Computed values

| crystal | symmetry | theory | volume [Å³/atom] |
|---|---|---|---|
| BaCa$_{4}$Mg | P4/mmm, No. 123 | HSE06 | 43.5 |
| ScCu$_{2}$GaO$_{4}$ | P$\bar{3}$m1, No. 164 | PET-OMat-S+D3(BJ) (machine-learned potential) | 12.0 |
| HfAg$_{3}$S$_{4}$ | P$\bar{4}$3m, No. 215 | PET-OMat-S (machine-learned potential) | 28.9 |
| Pb$_{4}$Br$_{4}$I$_{3}$Cl | Cm, No. 8 | r²SCAN+rVV10 | 38.1 |